Calculated properties

formula  space group  case  theory  remark  IP [eV]
SrYSe2F  P4/nmm  (100) surface, 4.1 Å film  HISS  -  5.97
monoclinic TbHO2 (010)  -  3.6 Å film  hybrid DFT (HSE06)  -  4.96
monoclinic Ba2Zn2PAsO (010)  Cm, monoclinic  10.1 Å film  GAM  -  3.72
orthorhombic Cd3S2Te (100)  Imm2, orthorhombic  4.3 Å film  DFT (r2SCAN)  -  6.01
rhombohedral ZrTiSnS6  R3, rhombohedral  2D sheet, 2 layers  r2SCAN+D3(BJ)  doubtful: the cells may differ in a second way, such as a distortion that only some of them made, so their differences needn't come from the stated change  6.76
monoclinic ScSe2 (001)  C2/m, monoclinic  15.7 Å film  HISS  -  5.96
MgZn3O4  -  (100) film, about 11 Å thick  HSE12  -  5.91
HfPtSe2Te2  Cm  sheet, 2 layers  r2SCAN+D3(BJ)  doubtful  5.05
monoclinic Ga4N2PAs (010)  Cm, monoclinic  7.1 Å film  DFT-LDA  -  5.30
Na3BrI2  Immm  (010) surface, 9.4 Å film  rSCAN  -  6.11
α-V2O5 (100)  -  8.8 Å film  r2SCAN+D3(BJ)  -  7.42
HgZn2S2Te  Imm2  (100) surface, 8.0 Å film  DFT (r2SCAN)  -  5.74
CsAsH  C2/m  (010) surface, 14.1 Å film  MS0  -  2.57
CdZn4S3Te2  Imm2  (010) surface, 6.1 Å film  r2SCAN+D3(BJ)  -  4.99
MgZnS2  Pnma  (010) surface, 3.7 Å film  DFT-LDA  doubtful: the cells may differ in a second way, such as a distortion that only some of them made, so their differences needn't come from the stated change  6.67
monoclinic Cs2NaVO4 (010)  P21/m, monoclinic  15.3 Å film  HSE03+SOC  -  5.97
La2OSe2  Cmc21  (110) surface, 12.0 Å film  hybrid DFT (HSE06)  -  5.45
Cs3IrF6  C2/m  (010) surface, 12.8 Å film  optB88-vdW  -  3.49
CdIn4As4Se  R3m  (11-20) surface, 8.6 Å film  hybrid DFT (HSE06)  -  5.43
ordered W0.5Mo0.5S0.5Se1.5  -  2D sheet  hybrid DFT (HSE06)  doubtful  5.91
monoclinic Ca2PbBr6  C2/m, monoclinic  2D sheet, 2 layers  r2SCAN+rVV10+SOC  -  7.25
monoclinic ScNbO4 (010)  C2/c, monoclinic  10.5 Å film  GAM  doubtful: the cells may differ in a second way, such as a distortion that only some of them made, so their differences needn't come from the stated change  6.46
tetragonal ordered AgIn0.5Ga0.5Te2 (100)  I-42m, tetragonal  12.5 Å film  HISS  -  5.27
rhombohedral Na2ScO6I (11-20)  R-3, rhombohedral  5.5 Å film  DFT (PBEsol)  -  5.65